{"formula": "cubic Mg3CdTe4", "sg": "P-43m", "case": "Mo at an interstitial site, atomically ordered alloy", "xc": "r²SCAN+rVV10", "distance from the Mo atom to its nearest neighbour, Te (charge +3) [Å]": 2.99, "distance from the Mo atom to its nearest neighbour, Te (charge +2) [Å]": 2.99, "distance from the Mo atom to its nearest neighbour, Te (charge +1) [Å]": 2.87, "distance from the Mo atom to its nearest neighbour, Cd (charge 0) [Å]": 2.71}